Calculated properties

CaAuSb (P63mc), +2.4% biaxial strain in the (10-10) plane; r²SCAN (remark: doubtful: the k-mesh, or the interpolation on it, may be too coarse); near-Fermi-level density of states (DOS, window half-width ≈ 0.2 eV): 0.057 states/eV per atom
CuAuSn6 (R-3); HSE06; near-Fermi-level density of states (DOS, window half-width ≈ 0.2 eV): 0.424 states/eV per atom
ordered Hf0.5Zr0.5B (P4/mmm); PBEsol; near-Fermi-level density of states (DOS, window half-width ≈ 0.2 eV): 0.563 states/eV per atom; mean Fermi velocity ⟨vF⟩: 6.580 10⁵ m/s; Voigt–Reuss–Hill shear modulus: 86.98 GPa; polycrystalline Young's modulus (Hill): 224.1 GPa; elastic constant C11: 290.7 GPa; elastic constant C12: 177.0 GPa
D03 triiron aluminide; LDA; near-Fermi-level density of states (DOS, window half-width ≈ 0.2 eV): 1.190 states/eV per atom; mean Fermi velocity ⟨vF⟩: 1.838 10⁵ m/s; spin polarization P close to the Fermi level: 10.67 %; maximum site-projected spin moment: 2.179 μB; magnetocrystalline anisotropy per atom (positive favours an easy axis over an easy plane): 0.000 meV/atom; K_MCA (> 0 for an easy axis): 0.000 MJ/m³ [observed: ordered moment 2.14 μB (ordered bcc, for Fe, Fe site with eight Fe neighbours), magnetic anisotropy constant -0.008 MJ/m³ (Fe3Al-type ordered, 298 K, K1, annealed, ordered)]
Li2AuSb (F-43m), under uniaxial strain of +0.75% in the [110] direction; LDA; near-Fermi-level density of states (DOS, window half-width ≈ 0.2 eV): 0.088 states/eV per atom; strain energy: 0.135 meV/atom; uniaxial tensile stress (negative in compression): 0.378 GPa
rock-salt GaTe (Fm-3m), +1.5% uniaxial strain along [001]; LDA; near-Fermi-level density of states (DOS, window half-width ≈ 0.2 eV): 0.387 states/eV per atom; mean Fermi velocity ⟨vF⟩: 11.65 10⁵ m/s; strain energy: 1.036 meV/atom; uniaxial tensile stress (negative in compression): 1.145 GPa
Ga3BN2P2 (P3m1), pressurized to 12 GPa; PBEsol; near-Fermi-level density of states (DOS, window half-width ≈ 0.2 eV): 0.203 states/eV per atom
Y4AuZn (P4/mmm); HSE06; near-Fermi-level density of states (DOS, window half-width ≈ 0.2 eV): 0.922 states/eV per atom
Ta3Co2Ga3 (P-62m); vdW-DF3-opt1; near-Fermi-level density of states (DOS, window half-width ≈ 0.2 eV): 0.857 states/eV per atom
Ba2DyBiO6 (Fm-3m), pressurized to 8 GPa; PBEsol (remark: doubtful: the average over energy may be far from the value at the Fermi level itself, and can even change the other way); near-Fermi-level density of states (DOS, window half-width ≈ 0.2 eV): 0.355 states/eV per atom
Y2Zn2Cd (P4/mbm), at the lattice parameters of Y2Zn2In; PBEsol (remark: doubtful); near-Fermi-level density of states (DOS, window half-width ≈ 0.2 eV): 1.063 states/eV per atom
Hf3S5Te (P3m1), +3% shear deformation between [11-20] and [0001]; rev-vdW-DF2; near-Fermi-level density of states (DOS, window half-width ≈ 0.2 eV): 0.210 states/eV per atom; strain energy: 0.727 meV/atom; stress in shear: 0.333 GPa
Ge2TeSe6 (C2/m), -0.8% isotropic strain within the (010) plane; LDA; near-Fermi-level density of states (DOS, window half-width ≈ 0.2 eV): 0.175 states/eV per atom
Pt3S2Se2Te2 (P3m1); LAK (remark: doubtful: the k-mesh, or the interpolation on it, may be too coarse); near-Fermi-level density of states (DOS, window half-width ≈ 0.2 eV): 0.176 states/eV per atom
VRuCoAl (P4mm), on the lattice of VRuCoGa; PBEsol; near-Fermi-level density of states (DOS, window half-width ≈ 0.2 eV): 0.774 states/eV per atom; mean Fermi velocity ⟨vF⟩: 1.738 10⁵ m/s; spin polarization P close to the Fermi level: 39.05 %; Voigt–Reuss–Hill shear modulus: 107.9 GPa; polycrystalline Young's modulus (Hill): 278.3 GPa; elastic constant C11: 329.0 GPa
Co7Ag (Fmm2), +2% biaxial strain in the (001) plane; PBEsol; near-Fermi-level density of states (DOS, window half-width ≈ 0.2 eV): 0.990 states/eV per atom; spin polarization P close to the Fermi level: -68.82 %; maximum site-projected spin moment: 1.650 μB; average in-plane normal stress (+ tensile, − compressive): 6.851 GPa